Simulation summary

otherwise H-terminated Si(001)-(2×1), reaction AlCl3(g) → AlCl2* + Cl* (dissociative adsorption) at the two atoms of one dimer (bare Si and bare Si), calculated in a cell of 2.36 square nanometers / transition-state theory on r²SCAN+rVV10 (remark: this method missed its lab check on barriers; the saddle may be that of another motion) / common logarithm of the rate coefficient in s⁻¹ for reaction from the adsorbed state at T = 400 °C 11.2 / common logarithm of the rate coefficient in s⁻¹ for reaction from the adsorbed state at T = 600 °C 11.5 / common logarithm of the rate coefficient in s⁻¹ for reaction from the adsorbed state at T = 800 °C 11.7 / common logarithm of the rate coefficient in s⁻¹ for reaction from the adsorbed state at T = 1000 °C 11.8
amorphous SiO2 with 4.1 OH per nm², reaction O-Si(nPr)Cl2* + H2O → O-Si(nPr)Cl(OH)* + HCl (co-reactant's ligand exchange; following O-H* + Si(nPr)Cl3 → O-Si(nPr)Cl2* + HCl; the grafted Si is bonded to one O of the surface), 1.45 nm² cell / transition-state theory on ωB97M-V//r²SCAN+rVV10 (remark: r2SCAN+rVV10 missed its lab check on barriers; a lower path may exist; one patch of a glass that a learned potential made) / log10 of the rate coefficient in s⁻¹ for crossing the barrier out of the adsorbed state at 300 °C 4.3 / log10 of the rate coefficient in s⁻¹ for crossing the barrier out of the adsorbed state at 400 °C 5.4
otherwise H-terminated Si(001)-(2×1), reaction GeCl4(g) → GeCl3* + Cl* (dissociative adsorption; GeCl3 goes to the Ge atom and Cl to the Si atom) at the two atoms of one dimer (bare Si and bare Ge), cell cross-section 2.36 nm² parallel to the surface / transition-state theory on r²SCAN+rVV10 (remark: this method missed its lab check on barriers) / log10 of the rate coefficient in s⁻¹ for crossing the barrier out of the adsorbed state at 800 °C 11.8 / log10 of the rate coefficient in s⁻¹ for crossing the barrier out of the adsorbed state at 1000 °C 11.9